Computed values

With HSE06, we obtain for a P vacancy with added H near the interface of Al2O3 on In-terminated InP(001) (2.0 Å into the InP from interface 1, the upper cation-terminated (001) face of InP against Al2O3) (remark: one site in one model) a total spin moment in charge state -2 of 0.00 Bohr magnetons, a closest-neighbor bond length of the H atom, to In, charge state -2 of 1.789 Å and an intrinsic atomic orbital (IAO) partial charge of H in charge state -2 of -0.14 e.
With HSE06, we obtain for an In vacancy near the interface of Al2O3 on As-terminated In0.5Ga0.5As(001) (5.4 Å into the In0.5Ga0.5As from interface 2, the lower As-terminated (001) face of In0.5Ga0.5As against Al2O3, at a site bonded to 4 As) (remark: one site in one model; the defect moves or rebonds away from this site) a total spin moment in charge state +2 of 1 Bohr magnetons, a d<sub>min</sub>(As–As) across the vacancy, q = +2 of 2.48 Å and a maximum Hirshfeld spin moment on a single atom (In), charge state +2 of 0.38 Bohr magnetons.
With HSE06, we obtain for a regular Si-Si bond with added 2 H near the interface of SiO2 on relaxed Si0.5Ge0.5(001) (0.7 Å into the Si0.5Ge0.5 from interface 2) (remark: one site in one model) a total spin moment in charge state +1 of 1 Bohr magnetons and a maximum Hirshfeld spin moment on a single atom (Si), charge state +1 of 0.55 Bohr magnetons.
Calculations on interstitial hydrogen near the interfaces of SiO<sub>2</sub> with the two polar faces of GaN (1.5 Å into the amorphous SiO2 from interface 1, the Ga face, (0001), of GaN against SiO2, bonded to 1 O at charge +1, bonded to 1 Ga at charge -1) with HSE06 (remark: one site in one model) yield a total spin moment in charge state +1 of 0.00 Bohr magnetons, a closest-neighbor bond length of the H atom, to O, charge state +1 of 0.978 Å and an intrinsic atomic orbital (IAO) partial charge of H in charge state +1 of 0.43 e.
With HSE06, we obtain for V_O with 2 N substituting for 2 adjacent O, near the amorphous SiO<sub>2</sub>/amorphous InGaZnO<sub>4</sub> interface (0.7 Å into the amorphous InGaZnO4 from interface 2) (remark: one site in one model; its depth differs with its charge) a total spin moment in charge state 0 of 0.00 Bohr magnetons.
With HSE06, we obtain for Sc adatom on a freestanding 2H-MoSe<sub>2</sub> monolayer (remark: the same atoms are lower as another defect; the spin is unsure; may be a broken-symmetry spin state; such sites, shapes and spins missed their lab check) a total magnetic moment (spin only) in charge state 0 of 1 Bohr magnetons.
With rev-vdW-DF2 on r²SCAN+rVV10 geometries, we obtain for one Ne atom on free-standing graphene with a single C vacancy (at the transition state for passing through) (remark: a lower path may be missing) a net spin magnetic moment μ<sub>s</sub> of 0.00 Bohr magnetons, a μ<sub>anti</sub>,max (PAW sphere) of 0.40 Bohr magnetons and a largest magnitude among the atomic moments, PAW sphere of 0.40 Bohr magnetons.
Calculations on interstitial O near the interface of SiO2 on the polar faces of Al0.25Ga0.75N (0.5 Å into the amorphous SiO2 from interface 2, the N face, (000-1), of Al0.25Ga0.75N against SiO2, bonded to 1 Ga + 1 Si at charge +2, bonded to 1 Ga + 1 Si at charge -2) with HSE06 (remark: one site in one model; the defect moves or rebonds away from this site) yield a total spin moment in charge state +1 of 1 Bohr magnetons, a closest-neighbor bond length of the O atom, to Si, charge state +1 of 1.574 Å, an intrinsic atomic orbital (IAO) partial charge of O in charge state +1 of -0.85 e and a maximum Hirshfeld spin moment on a single atom (O), charge state +1 of 0.52 Bohr magnetons.
Calculations on an As vacancy near the interface of pseudomorphic Al<sub>0.25</sub>Ga<sub>0.75</sub>As on GaAs(001) (6.4 Å into the GaAs from interface 1, at a site bonded to 4 Ga) with HSE06 (remark: one site in one model) yield a total spin moment in charge state +3 of 0.00 Bohr magnetons and a d<sub>min</sub>(Ga–Ga) across the vacancy, q = +3 of 4.85 Å.
With HSE06, we obtain for free-standing 2H-WTe<sub>2</sub> monolayer with Cr at the W site (remark: may be a broken-symmetry spin state; such sites, shapes and spins missed their lab check) a total magnetic moment (spin only) in charge state +1 of 1 Bohr magnetons, a total magnetic moment (spin only) in charge state 0 of 0.0 Bohr magnetons, a total magnetic moment (spin only) in charge state -1 of 1 Bohr magnetons and a total magnetic moment (spin only) in charge state -2 of 2 Bohr magnetons.
Calculations on an N dangling bond backed by three Ga, with the N replaced by O, near the Si<sub>3</sub>N<sub>4</sub>/polar GaN interfaces (1.1 Å into the GaN from interface 2, the N face, (000-1), of GaN against Si3N4) with HSE06 (remark: one site in one model) yield a total spin moment in charge state 0 of 0.00 Bohr magnetons, a closest-neighbor bond length of the O atom, to Ga, charge state 0 of 1.881 Å and an intrinsic atomic orbital (IAO) partial charge of O in charge state 0 of -0.75 e.
Calculations on free-standing graphene with a four-atom hole (one C and its three neighbours) whose 6 rim atoms each carry one H (in a periodic sheet of 74 atoms) with r²SCAN+rVV10 yield a net spin magnetic moment μ<sub>s</sub> of 2 Bohr magnetons, a radius of the widest straight channel through the sheet (to the nuclei) of 1.65 Å, an out-of-plane buckling of 1.88 Å and a largest displacement of an atom as the defect relaxes of 1.59 Å.
With HSE06, we obtain for a near-interface O vacancy complexed with 2 H atoms at Si<sub>4</sub>O<sub>5</sub>N<sub>2</sub>/Si(001) (1.5 Å into the amorphous Si4O5N2 from interface 1) (remark: one site in one model; the passivant doesn't stay bonded at the defect) a total spin moment in charge state +2 of 0.00 Bohr magnetons.
With HSE06, we obtain for indium vacancy with 2 incorporated hydrogen atoms near the interface of amorphous HfO<sub>2</sub> on amorphous In<sub>2</sub>O<sub>3</sub> (0.8 Å into the amorphous In2O3 from interface 1) (remark: one site in one model) a total spin moment in charge state +1 of 0.00 Bohr magnetons.
Calculations on Hf on Si's site near the interface of monoclinic HfO2(001) on amorphous SiO2 (0.9 Å into the amorphous SiO2 from interface 2, at a site bonded to 4 O) with HSE06 (remark: one site in one model) yield a total spin moment in charge state -1 of 1 Bohr magnetons, a closest-neighbor bond length of the Hf atom, to O, charge state -1 of 1.976 Å, an intrinsic atomic orbital (IAO) partial charge of Hf in charge state -1 of 1.29 e and a maximum Hirshfeld spin moment on a single atom (Hf), charge state -1 of 0.52 Bohr magnetons.
Calculations on interstitial H near the interface of Al2O3 on Si(001) (0.8 Å into the amorphous Al2O3 from interface 2, the lower (001) face of Si against Al2O3, bonded to 1 O at charge +1, bonded to 1 Si at charge -1) with HSE06 (remark: one site in one model; its depth differs with its charge) yield a total spin moment in charge state -1 of 0.00 Bohr magnetons, a closest-neighbor bond length of the H atom, to Si, charge state -1 of 1.498 Å and an intrinsic atomic orbital (IAO) partial charge of H in charge state -1 of -0.12 e.